Simulation summary

Sc$_{7}$Al$_{3}$ (No. 65), (010) slab | r²SCAN | work function Φ 3.28 eV
Rb$_{2}$HgAsBr$_{6}$ (No. 225), (211) slab | r2SCAN+rVV10 | work function Φ 4.69 eV
Sc$_{4}$SbS$_{3}$ (No. 194), (10$\bar{1}$2) slab | r²SCAN | work function Φ 3.65 eV
Sr$_{3}$Au$_{11}$ (No. 71), (013) slab | r²SCAN | work function Φ 3.19 eV
HfNi4P2 (P42/mnm), (111) surface, no spin | r²SCAN | work function Φ 4.20 eV
BaNi2P2 (I4/mmm), (103) surface, no spin | r²SCAN | work function Φ 3.53 eV
Hf$_{2}$VIr$_{3}$ (No. 166), (02$\bar{2}$1) slab | r²SCAN | work function Φ 4.37 eV
Ta$_{5}$W (No. 12), (310) slab | r2SCAN+rVV10 | work function Φ 4.94 eV
Fe$_{3}$AlSi$_{2}$ (No. 123), (110) slab, NSP calculation | r²SCAN | work function Φ 4.84 eV
La$_{4}$MgTi$_{3}$O$_{12}$ (No. 2), (11$\bar{2}$) slab | r²SCAN | work function Φ 2.77 eV
SrCu4Si3 (P4/mmm), (112) surface | r²SCAN | work function Φ 4.04 eV
Sc$_{5}$P$_{4}$S (No. 87), (001) slab | r²SCAN | work function Φ 3.77 eV
CdIn2Pb3 (Cmmm), (110) surface | r²SCAN | work function Φ 3.90 eV
dimolybdenum carbide (Mo$_{2}$C) (No. 162), (21$\bar{3}$1) slab | r²SCAN | work function Φ 4.11 eV [expt.: Mo2C (phase not stated): work function 4.74 eV]
CoNi$_{2}$ (No. 71), (110) slab | r²SCAN | work function Φ 4.99 eV
HfTcB$_{2}$ (No. 62), (201) slab | r²SCAN | work function Φ 4.16 eV
Hf$_{2}$AlGe$_{3}$ (No. 38), (100) slab | r²SCAN | work function Φ 4.37 eV
ε-dititanium nitride, (101) slab | r²SCAN | work function Φ 3.03 eV
YZrFe$_{4}$ (No. 216), (110) slab | r²SCAN | work function Φ 3.69 eV
UNiAs2 (P4/nmm), (112) surface | r²SCAN | work function Φ 4.00 eV
Nd$_{6}$C$_{3}$F$_{2}$ (No. 12), (001) slab | r²SCAN | work function Φ 3.19 eV
MgFeCo (Imma), (301) surface | r²SCAN | work function Φ 3.83 eV
Li$_{6}$Sr$_{5}$ (No. 65), (131) slab | GGA-PBEsol | work function Φ 2.85 eV
Hf$_{2}$Sn (No. 194), (11$\bar{2}$0) slab | r²SCAN | work function Φ 4.15 eV